Calculated properties

- Zn3CdMgO5 [R3m]: MACE-MPA-0+D3(BJ) (machine-learned potential) mean atomic volume 12.9 Å³ per atom
- CdI2 [R-3m]: PBE+D3(BJ) density ρ 5.698 g/cm^3, mean nearest-neighbour (NN) spacing 3.001 Å, lattice parameter along the a axis 4.245 Å, lattice constant c 20.52 Å, mean bond length between the I site and its 3 nearest neighbours 3.001 Å [experiment: CdI2 (α): density = 5.67 g/cm³]
- PtNiGeSi [Pm], -1.5% biaxial strain in the (010) plane: DFT (PBEsol) DOS within ~0.2 eV of EF 0.350 states/eV per atom
- SnSiSSe3, two-dimensional (2D) nanosheet, biaxially strained in plane by +2.4%: DFT (r2SCAN) (remark: doubtful) electron affinity 5.75 eV
- CrVHfN3 [I4mm]: DFT (PBEsol) (remark: doubtful) theoretical energy gap 0.00 eV
- Ge2Sn3S5Se5 [P3m1]: RPBE (remark: doubtful: the gap is so narrow that the bands may be inverted) average electron effective mass 0.49 m0
- CsCl-type GaNi, in the unit cell of NiAl: DFT (r2SCAN) (remark: doubtful) K0 191 GPa
- MoZrCN [P4/mmm], on the lattice of HfZrCN: PET-OMAD-S (machine-learned potential) Voigt–Reuss–Hill shear modulus 111.1 GPa, Young's modulus E in the Hill approximation 280.6 GPa, elastic constant C11 367.9 GPa, elastic constant C12 123.7 GPa, elastic constant C13 98.58 GPa, elastic constant C33 398.0 GPa
- WRuO5 [Amm2], biaxially strained by -1.5% in the (100) plane: DFT (r2SCAN) Fermi-level density of states 0.245 states/eV per atom
- GaBPSb [R3m]: r2SCAN+rVV10 DOS within ~0.2 eV of EF 0.330 states/eV per atom
- SnTiBa2O6 [Pmm2], under uniaxial strain of +1.6% in the [001] direction, other dimensions fixed: DFT (PBEsol) average electron effective mass 0.36 m0
- NiCo2Si6 [I4/mmm], biaxially strained by +2% in the (100) plane: PET-OMat-S (machine-learned potential) energy difference ΔE with respect to the unstrained lattice 6.933 meV per atom, half-trace of the in-plane stress tensor (compression negative) 4.116 GPa
- CdHgS2 [P6_3mc]: PET-OMAD-S (machine-learned potential) elastic constant C44 12.62 GPa, νH 0.382, longitudinal wave speed cL in a polycrystal 3.574 km/s, polycrystalline transverse sound velocity 1.563 km/s, elastic-constant Debye temperature TD 179.6 K
- GaYP2 [P3m1]: r2SCAN+rVV10 ΔHf -0.72 eV per atom
- Ga2EuSe4 [Cccm]: PBE+U total magnetic moment per atom 1.00 μ_B/atom
- CdMgTe2 [R3m]: DFT (PBE) theoretical energy gap 1.24 eV
- KPdIn [F-43m]: DFT (PBE) density ρ 4.946 g/cm^3, mean nearest-neighbour (NN) spacing 3.051 Å, lattice parameter along the a axis 7.045 Å, mean bond length between the Pd site and its 8 nearest neighbours 3.051 Å
- GeTiO4 [P-42_1m], biaxially strained by +1.6% in the (001) plane: GLLB-SC (remark: doubtful: the differences between the cells may be largely numerical noise or rounding) hole effective mass mh* harmonically averaged over directions 2.340 m0
- SrPbHf2O6 [P4/mmm]: hybrid DFT (HSE06) theoretical energy gap 4.50 eV
- RhVHf2 [I4_1/amd]: MACE-MPA-0 (machine-learned potential) K0 134 GPa
- CuAu-ordered InGaP2 [P-4m2]: WC K0 72 GPa
- rock-salt CdO: DFT (LDA) DOS within ~0.2 eV of EF 0.049 states/eV per atom
- Al3As2Sb [P3m1], biaxially strained by -1.5% in the (11-20) plane: PET-OMat-S+D3(BJ) (machine-learned potential) (remark: without LO-TO splitting) highest Γ-point phonon frequency 382 cm^-1
- TaO2 [Pbca]: MACE-MPA-0 (machine-learned potential) ΔHf -2.72 eV per atom
- InScAlAs3 [Imm2]: PET-OMAD-S (machine-learned potential) Voigt–Reuss–Hill shear modulus 12.46 GPa, Young's modulus E in the Hill approximation 34.99 GPa
- Cu7In3 [C2], +2% uniaxial strain along [010], other dimensions held: PW91 DOS within ~0.2 eV of EF 0.272 states/eV per atom
- Al2InSb3 [P3m1]: DFT (PBEsol) Voigt–Reuss–Hill shear modulus 25.93 GPa, Young's modulus E in the Hill approximation 66.34 GPa, elastic constant C11 89.33 GPa, elastic constant C12 32.98 GPa, elastic constant C13 27.67 GPa
- hexagonal InGaO3 [P63/mmc]: hybrid DFT (HSE06) theoretical energy gap 3.24 eV [experiment: InGaO3 (β-Ga2O3 type, C2/m): band gap = 3.3 eV (approximate)]
- In2GaAl3N6 [P31m], +2.4% uniaxial strain along [0001]: DFT (PBE) theoretical energy gap 1.22 eV
- Ni4TiPbO8 [F-43m]: MACE-MPA-0 (machine-learned potential) (remark: not the ground state; without LO-TO splitting) highest Γ-point phonon frequency 671 cm^-1
- TiHfSrBaO6 [P4/nmm], in the unit cell of BaSrHfZrO6: r2SCAN0 theoretical direct band gap 4.074 eV
- Zn3Cs2N2Te [P6/mmm]: DFT (PBE) mean atomic volume 31.3 Å³ per atom